PBEsol gives Al3GaMgO8Zn [#160] (remark: doubtful) a m_h* (harmonic average over directions) of 1.284 m_0.

PBEsol+D3(BJ)-ATM gives zinc-blende BeS (-3% [001] uniaxial strain, lateral dimensions fixed) a m_h* (harmonic average over directions) of 0.432 m_0, an elastic strain energy of 6.562 meV atom⁻¹ and a uniaxial tensile stress (negative in compression) of -5.119 GPa.

PBEsol predicts that O8Si3Sn [#10] ((001) plane strained biaxially by +1.6%) has a m_h* (harmonic average over directions) of 1.308 m_0, an elastic strain energy of 5.670 meV atom⁻¹ and an average in-plane stress (σ_xx + σ_yy)/2 (tensile > 0) of 6.702 GPa.

PBE+D3 predicts that Ge2N2O [Cmc21] (+1.2% uniaxial strain along [001]) (remark: doubtful) has a m_h* (harmonic average over directions) of 1.416 m_0.